Computed values

According to r2SCAN, Bi on the Sb site (BiSb) (next to 4 In) in In5AlP3Sb3 (Cm, monoclinic) (1 of 9 replaced) has an a of 14.44 Å, a b of 4.371 Å, a unit cell dimension c of 12.34 Å, an average bond length at the dopant site (4 nearest neighbors) of 2.828 Å and a ΔV_atom/V_atom of 0.486 %.
At the PBEsol level, Y substituting for Pu in PuH3 (P-3m1) (1 in 12) shows an a of 3.638 Å, a unit cell dimension c of 6.514 Å, an average bond length at the dopant site (11 nearest neighbors) of 2.272 Å and a ΔV_atom/V_atom of -1.195 %.
According to r2SCAN, Cu on the Ir site (CuIr) (site 2 of 5) in Ru9Ir5 (P3m1, trigonal) (20% Cu doping) has an a of 2.707 Å, a unit cell dimension c of 30.01 Å, an average bond length at the dopant site (12 nearest neighbors) of 2.680 Å and a ΔV_atom/V_atom of -1.101 %.
At the r2SCAN level, Ta substituting for Ti in Ti2Al5 (I4/mmm) (1 in 10) shows an a of 2.832 Å, a unit cell dimension c of 28.29 Å, an average bond length at the dopant site (12 nearest neighbors) of 2.870 Å and a ΔV_atom/V_atom of 0.153 %.
At the r2SCAN level, Ga on the Si site (GaSi) (9-fold site) in BaRh6Si4 (P-6m2, hexagonal) (1 of 12 replaced) shows an a of 7.111 Å, a unit cell dimension c of 3.818 Å, an average bond length at the dopant site (9 nearest neighbors) of 2.534 Å and a ΔV_atom/V_atom of 0.668 %.
At the r2SCAN level, Li on the Zn site (LiZn) in Ru2ZnAl3 (P4/mmm, tetragonal) (1 of 4 replaced) shows an a of 3.093 Å, a unit cell dimension c of 8.570 Å, an average bond length at the dopant site (10 nearest neighbors) of 2.695 Å and a ΔV_atom/V_atom of -0.075 %.
At the r2SCAN level, Fe substituting for Co (site 2 of 2) in Co3Se4O10Cl2 (C2/m) (1 in 6) shows an a of 7.244 Å, a b of 13.98 Å, a unit cell dimension c of 5.857 Å, an average bond length at the dopant site (4 nearest neighbors) of 2.083 Å and a ΔV_atom/V_atom of 0.149 %.
At the r2SCAN level, F substituting for O (3-fold site) in SrCu2O3 (Cmmm) (8.33% F) shows an a of 3.981 Å, a b of 11.49 Å, a unit cell dimension c of 3.492 Å, an average bond length at the dopant site (3 nearest neighbors) of 2.073 Å and a ΔV_atom/V_atom of 0.920 %.
According to r2SCAN, As on the Sn site (AsSn) in NiAs-type PtSn (P63/mmc, hexagonal) (1 of 24 replaced) has an a of 4.130 Å, a unit cell dimension c of 5.468 Å, an average bond length at the dopant site (6 nearest neighbors) of 2.680 Å and a ΔV_atom/V_atom of -0.550 %.
According to r2SCAN, Tl on the In site (TlIn) in InGeI3 (Cmcm, orthorhombic) (1 of 6 replaced) has an a of 4.392 Å, a b of 14.87 Å, a unit cell dimension c of 11.38 Å, an average bond length at the dopant site (8 nearest neighbors) of 3.637 Å and a ΔV_atom/V_atom of 0.265 %.
At the r2SCAN level, Ti on the Ga site (TiGa) in wurtzite GaAs (P63mc, hexagonal) (1 of 24 replaced) shows an a of 4.001 Å, a unit cell dimension c of 6.597 Å, an average bond length at the dopant site (4 nearest neighbors) of 2.504 Å and a ΔV_atom/V_atom of 0.582 %.
According to r2SCAN+D3(BJ), Zn on the Si site (ZnSi) in CdI2-type SiS2 (P-3m1, trigonal) (1 of 9 replaced) has an a of 3.279 Å, a unit cell dimension c of 5.824 Å, an average bond length at the dopant site (6 nearest neighbors) of 2.419 Å and a ΔV_atom/V_atom of 0.179 %.
According to r2SCAN+D3(BJ), BiSb2Te4 (R-3m) has an a of 4.479 Å, a unit cell dimension c of 39.63 Å, a ρ_calc of 6.967 g/cm³, an average nearest-neighbor distance ⟨d_NN⟩ of 3.070 Å and an average layer-to-layer distance of 13.21 Å.
According to PBEsol, Mn6B2Si (Immm) has an a of 6.641 Å, a b of 6.741 Å and a unit cell dimension c of 7.477 Å.
At the r2SCAN level, ZrTaC2 (R-3m, rhombohedral) shows an a of 3.236 Å and a unit cell dimension c of 31.79 Å.
At the r2SCAN+rVV10 level, Nb on the Ta site (NbTa) (site 2 of 2) in Ta2WMoO11 (R3m, rhombohedral) (1 of 4 replaced) shows an a of 5.643 Å, a unit cell dimension c of 24.95 Å, an average bond length at the dopant site (6 nearest neighbors) of 1.973 Å and a ΔV_atom/V_atom of 0.036 %.